First-principles data

Q: What does r2SCAN give for Y2O2(CN2) (P-3m1)?
A: The crystal density is 4.26 g/cm³, the formation energy with respect to competing phases is -66 meV per atom and the cohesion energy is 6.84 eV/atom.